Calculated properties

We ran PBEsol on B-alpha CsSnI3 (+1.6% uniaxial deformation along [001]) and found that its elastic strain energy is 1.478 meV/atom and its uniaxial tensile stress (negative in compression) is 0.645 GPa. We ran PBE on orthorhombic HfSiO4 [Cmmm] (+2.4% biaxial strain parallel to (100), zero out-of-plane strain) and found that its elastic strain energy is 19.10 meV/atom and its mean in-plane stress (negative in compression) is 12.09 GPa. We ran MACE-MPA-0 (machine-learned potential) on tetragonal Re3Ir [I4/mmm] (-1% isotropic strain within the (001) plane) and found that its elastic strain energy is 5.696 meV/atom and its mean in-plane stress (negative in compression) is -6.277 GPa. When orthorhombic MnCoPtNi5 [Pmmm] (-1.5% biaxial strain parallel to (001), zero out-of-plane strain) is calculated with PET-OMat-S (machine-learned potential), the elastic strain energy is 7.205 meV/atom and the mean in-plane stress (negative in compression) is -6.703 GPa. When monoclinic ordered Sn0.25Ge0.75Se [Cm] ([001]–[010] shear strain: +4.5%) is calculated with rev-vdW-DF2, the elastic strain energy is 7.168 meV/atom and the shear stress τ is 2.014 GPa. When InGaAl4N6 [Cm] (-0.75% uniaxial strain along [100]) is calculated with PBEsol, the elastic strain energy is 0.557 meV/atom and the uniaxial tensile stress (negative in compression) is -1.989 GPa. When 4H-SiC (under uniaxial strain of -2.4% in the [0001] direction, other dimensions fixed) is calculated with GFN1-xTB (tight binding), the elastic strain energy is 9.570 meV/atom and the uniaxial tensile stress (negative in compression) is -11.50 GPa. When cubic ordered TlMg0.5Zn0.5H3 [Fm-3m] (+2.4% biaxial strain parallel to (110), zero out-of-plane strain) is calculated with PBEsol, the elastic strain energy is 4.560 meV/atom and the mean in-plane stress (negative in compression) is 2.658 GPa. When orthorhombic W2MoO9 [Cmmm] ([100]–[010] shear strain: +2.25%) is calculated with MACE-MPA-0 (machine-learned potential), the elastic strain energy is 5.387 meV/atom and the shear stress τ is 5.358 GPa. We ran PET-MAD-S 1.6 (machine-learned potential) on a free-standing 2D crystal of GaSe (uniaxial strain εxx = +1%, x ∥ shortest lattice vector) and found that its elastic strain energy is 0.667 meV/atom and its σ2D (uniaxial, tensile positive) is 0.697 N/m. We ran PBEsol on tetragonal SnS2 [I4/m] (+0.75% uniaxial deformation along [001]) and found that its elastic strain energy is 0.359 meV/atom and its uniaxial tensile stress (negative in compression) is 0.586 GPa. We ran PBEsol+D3(BJ) on rhombohedral ordered MgSn0.5Si0.5O3 [R3] (-1.5% isotropic strain within the (0001) plane) and found that its elastic strain energy is 6.573 meV/atom and its mean in-plane stress (negative in compression) is -7.218 GPa. We ran CHGNet 0.3.0 (machine-learned potential) on Nb3WO8 [Cmmm] (+1.5% biaxial strain in the (100) plane, other dimensions held) (remark: doubtful: it relaxed to a cell whose proportions differ from the given one's by over 8%) and found that its elastic strain energy is 6.592 meV/atom and its mean in-plane stress (negative in compression) is 5.423 GPa. We ran rev-vdW-DF2 on WOSe [P-6m2] (-1.5% uniaxial strain along [0001]) and found that its elastic strain energy is 0.728 meV/atom and its uniaxial tensile stress (negative in compression) is -0.801 GPa. When monoclinic Sn2Si4C3Ge3 [Cm] (-2.4% isotropic strain within the (010) plane) is calculated with PET-OMat-S (machine-learned potential), the elastic strain energy is 12.30 meV/atom and the mean in-plane stress (negative in compression) is -5.042 GPa. When tetragonal NaMgAs [P4/nmm] (-2.25% biaxial strain parallel to (001), zero out-of-plane strain) is calculated with optB86b-vdW, the elastic strain energy is 7.374 meV/atom and the mean in-plane stress (negative in compression) is -2.208 GPa. When BaNCTeCl [P21/m] (+1.2% biaxial strain in the (100) plane) is calculated with PET-OMat-S (machine-learned potential), the elastic strain energy is 0.512 meV/atom and the mean in-plane stress (negative in compression) is 0.237 GPa. When trigonal Ru2Rh3Co3 [P3m1] (+3% biaxial strain parallel to (0001), zero out-of-plane strain) is calculated with PET-OMat-S (machine-learned potential), the elastic strain energy is 34.07 meV/atom and the mean in-plane stress (negative in compression) is 13.16 GPa. We ran MACE-MPA-0 (machine-learned potential) on tetragonal ordered Hf0.5Ti0.5O2 [I-4m2] (+3% uniaxial deformation along [001]) and found that its elastic strain energy is 4.688 meV/atom and its uniaxial tensile stress (negative in compression) is 3.804 GPa. We ran PBE on orthorhombic ordered Zr0.5Ti0.5O2 [Cmmm] ([100]–[001] shear strain: +2.25%) and found that its elastic strain energy is 2.384 meV/atom and its shear stress τ is 2.882 GPa. When SnGeSb2Te5 [R3m] (-3.6% biaxial strain in the (0001) plane, other dimensions held) is calculated with r2SCAN+rVV10, the elastic strain energy is 26.16 meV/atom and the mean in-plane stress (negative in compression) is -3.809 GPa. When Si2N2O [Cmc21] (-2.4% biaxial strain in the (001) plane, other dimensions held) is calculated with PBEsol, the elastic strain energy is 13.64 meV/atom and the mean in-plane stress (negative in compression) is -7.044 GPa. When monoclinic Ni2Cu5 [C2/m] (-3% biaxial strain parallel to (001), zero out-of-plane strain) is calculated with EAM (force field), the elastic strain energy is 24.18 meV/atom and the mean in-plane stress (negative in compression) is -11.92 GPa. We ran MACE-MPA-0 (machine-learned potential) on tetragonal Re2MoO9 [P4/mmm] (-3% uniaxial deformation along [110]) and found that its elastic strain energy is 7.624 meV/atom and its uniaxial tensile stress (negative in compression) is -5.845 GPa. We ran MACE-MPA-0 (machine-learned potential) on orthorhombic TiVO4 [Cmmm] (+3% isotropic strain within the (001) plane) and found that its elastic strain energy is 13.36 meV/atom and its mean in-plane stress (negative in compression) is 6.759 GPa. We ran PBE+D4 on anti-Ruddlesden-Popper Ca4Sb2O [I4/mmm] (-3% isotropic strain within the (001) plane) and found that its elastic strain energy is 18.38 meV/atom and its mean in-plane stress (negative in compression) is -4.156 GPa. When monoclinic Si [C2/m] (under uniaxial strain of +3.6% in the [100] direction, other dimensions fixed) is calculated with PBEsol, the elastic strain energy is 11.37 meV/atom and the uniaxial tensile stress (negative in compression) is 4.866 GPa. When GeSi3 [Pmn21] (+1.5% biaxial strain in the (001) plane) is calculated with PBEsol, the elastic strain energy is 4.430 meV/atom and the mean in-plane stress (negative in compression) is 2.287 GPa. We ran LDA on trigonal InGa2As2Sb [P3m1] (+1% isotropic strain within the (10-10) plane) and found that its elastic strain energy is 1.829 meV/atom and its mean in-plane stress (negative in compression) is 1.182 GPa. We ran EAM (force field) on Al [Fm-3m] (-2% uniaxial strain along [111]) and found that its elastic strain energy is 2.170 meV/atom and its uniaxial tensile stress (negative in compression) is -2.293 GPa. We ran PBE+rVV10L on FeNbSe4 [Cm] (-0.5% biaxial strain in the (100) plane) (remark: doubtful: it includes the strain energy of another functional's geometry) and found that its elastic strain energy is 2.683 meV/atom. When orthorhombic NiAl2 [Immm] ([010]–[001] shear strain: +3.6%) is calculated with PET-MAD-S 1.6 (machine-learned potential) (remark: doubtful: it relaxed to a cell whose proportions differ from the given one's by over 8%), the elastic strain energy is 4.509 meV/atom and the shear stress τ is 3.056 GPa.